Simulation summary

La$_2$Ni$_3$(110) surface (Cmce, no. 64), outermost layer a half layer of Ni, subsurface LaNi by r2SCAN meta-GGA => Δz of surface Ni (positive away from the slab center) -0.56 angstrom
Sr$_2$Sn(101) surface (Pnma, no. 62), outermost layer Sn, subsurface Sr by r2SCAN meta-GGA => Δz of surface Sn (positive away from the slab center) -0.23 angstrom
Na3AlS3 (P21/c), (10-2) surface, ending in Na over Na by r2SCAN meta-GGA => Δz of surface Na (positive away from the slab center) -0.84 angstrom
Sr$_4$Mn$_3$O$_{10}$(010) surface (Cmce, no. 64), outermost layer O, subsurface Sr and Mn by r2SCAN+U => Δz of surface O (positive away from the slab center) 0.00 angstrom
cubic TiP$_2$O$_7$(100) surface (Pa$\bar{3}$, no. 205), outermost layer O, subsurface P by r2SCAN meta-GGA => Δz of surface O (positive away from the slab center) -0.20 angstrom
Ba5SrMg4 (P4/mmm), (101) surface, ending in Mg over Ba and Mg by r2SCAN meta-GGA => Δz of surface Mg (positive away from the slab center) -0.27 angstrom
NaSm3SiS7 (P63), (11-20) surface, ending in half a plane of Na2Si2S2 over 2 S by r2SCAN meta-GGA => Δz of surface Si (positive away from the slab center) -1.07 angstrom, Δz of surface S (positive away from the slab center) -0.20 angstrom, Δz of surface Na (positive away from the slab center) 0.32 angstrom
B2 ScIr(111) surface, outermost layer a half layer of Ir, subsurface Sc by r2SCAN meta-GGA => Δz of surface Ir (positive away from the slab center) -0.42 angstrom
Hf$_2$Si(101) surface (I4/mcm, no. 140), outermost layer Hf, subsurface Si by r2SCAN meta-GGA => Δz of surface Hf (positive away from the slab center) -0.14 angstrom
Hf2Al3 (Fdd2), (100) surface, ending in HfAl over Al by r2SCAN meta-GGA => Δz of surface Hf (positive away from the slab center) -0.17 angstrom, Δz of surface Al (positive away from the slab center) 0.02 angstrom
N-Nb$_2$O$_5$(20$\bar{1}$) surface, outermost layer O (out of NbO), subsurface Nb (out of NbO$_2$), 2 O (out of NbO$_2$), Nb (out of NbO) and 2 O by r2SCAN meta-GGA => Δz of surface O (positive away from the slab center) 0.03 angstrom
InTa3O9 (P21/m), (10-2) surface, ending in 2 O over 2 O and O by r2SCAN meta-GGA => Δz of surface O (positive away from the slab center) -0.09 angstrom
Sr(N$_3$)$_2$(010) surface (Fddd, no. 70), outermost layer 2 N, subsurface SrN$_2$ by r2SCAN meta-GGA => Δz of surface N (positive away from the slab center) -0.07 angstrom
Sc$_3$Pt$_2$Ga$_4$(010) surface (C2/m, no. 12), outermost layer Sc$_3$Pt$_2$Ga$_4$, subsurface Sc$_3$Pt$_2$Ga$_4$ by r2SCAN meta-GGA => Δz of surface Pt (positive away from the slab center) -0.13 angstrom
Mg2VRh5B2 (P4/mbm), (110) surface, ending in half a plane of V over MgRh2 by r2SCAN meta-GGA => Δz of surface V (positive away from the slab center) -0.01 angstrom
Sr$_4$AlNbO$_8$(102) surface (P2$_1$/c, no. 14), outermost layer O, subsurface Nb by r2SCAN meta-GGA => Δz of surface O (positive away from the slab center) 0.38 angstrom
Ta2C (Pnnm), (010) surface, ending in Ta over C by r2SCAN meta-GGA => Δz of surface Ta (positive away from the slab center) -0.18 angstrom
LaMgFe2Al7 (Pbam), (100) surface, ending in Al over Mg by r2SCAN meta-GGA => Δz of surface Al (positive away from the slab center) -0.11 angstrom
SrP$_2$(11$\bar{1}$) surface (P2$_1$/c, no. 14), outermost layer P, subsurface P and Sr by r2SCAN meta-GGA => Δz of surface P (positive away from the slab center) -1.04 angstrom
Nb$_{10}$Si$_7$(10$\bar{1}$1) surface (P$\bar{3}$1m, no. 162), outermost layer Nb, subsurface Si by r2SCAN meta-GGA => Δz of surface Nb (positive away from the slab center) -0.33 angstrom
Sc3CS2 (Immm), (010) surface, ending in Sc3CS2 over Sc3CS2 by r2SCAN meta-GGA => Δz of surface C (positive away from the slab center) -0.20 angstrom, Δz of surface S (positive away from the slab center) 0.17 angstrom
BaSr$_2$ZnO$_4$(100) surface (Cmcm, no. 63), outermost layer BaSr$_2$ZnO$_4$, subsurface BaSr$_2$ZnO$_4$ by r2SCAN meta-GGA => Δz of surface Ba (positive away from the slab center) -0.19 angstrom, Δz of surface Sr (positive away from the slab center) -0.07 angstrom, Δz of surface Zn (positive away from the slab center) 0.55 angstrom
monoclinic YO(OH), (100) face, outermost layer H, subsurface 2 O by r2SCAN meta-GGA => Δz of surface H (positive away from the slab center) -0.04 angstrom
ThCr$_2$Ge$_2$(001) surface (I4/mmm, no. 139), outermost layer a half layer of Th, subsurface Ge by r2SCAN meta-GGA => Δz of surface Th (positive away from the slab center) -0.43 angstrom
zinc-blende MgS(110) surface, outermost layer MgS, subsurface MgS by r2SCAN meta-GGA => Δz of surface Mg (positive away from the slab center) -0.35 angstrom, Δz of surface S (positive away from the slab center) 0.08 angstrom
Y6PtS5 (C2/m), (010) surface, ending in Y2S2 over Y2PtS by r2SCAN meta-GGA => Δz of surface S (positive away from the slab center) 0.04 angstrom, Δz of surface Y (positive away from the slab center) -0.12 angstrom
C$_8$H$_2$Cu$_2$O$_6$(02$\bar{2}$1) surface (R$\bar{3}$, no. 148), outermost layer O, subsurface 2 O (out of HCO$_2$), HC (out of HCO$_2$) and Cu by r2SCAN+rVV10 => Δz of surface O (positive away from the slab center) 0.41 angstrom
Y$_2$Ru$_2$O$_7$ pyrochlore(100) surface, outermost layer a half layer of Y$_2$Ru$_2$, subsurface O by r2SCAN meta-GGA => Δz of surface Y (positive away from the slab center) -0.44 angstrom, Δz of surface Ru (positive away from the slab center) -0.93 angstrom
NdSeF (P4/nmm), (111) surface, ending in Nd over Se by r2SCAN meta-GGA => Δz of surface Nd (positive away from the slab center) -0.37 angstrom
HoBi$_2$O$_4$Cl(001) surface (P4/mmm, no. 123), outermost layer a half layer of Cl, subsurface Bi by r2SCAN meta-GGA => Δz of surface Cl (positive away from the slab center) -0.34 angstrom
YNi$_4$B(10$\bar{1}$1) surface (P6/mmm, no. 191), outermost layer a half layer of Y, subsurface Ni by r2SCAN meta-GGA => Δz of surface Y (positive away from the slab center) -0.04 angstrom
(101) CePd₂As₂ surface (I4/mmm), As-terminated, with Pd beneath by r2SCAN meta-GGA => Δz of surface As (positive away from the slab center) -0.05 angstrom